DFT results

* Th<sub>4</sub>Pa<sub>3</sub>Re<sub>3</sub> intermetallic [P6<sub>3</sub>mc]: DFT-r2SCAN magnetization M 0.00 μB per atom